At the PET-MAD-S 1.6 (machine-learned potential) level, Cd4Sr3BaSb4Br4 (Pm, #6) (remark: doubtful) shows an excess enthalpy over a mechanical mixture of R-3m SrCdSbBr and R-3m BaCdSbBr of -0.677 meV/atom.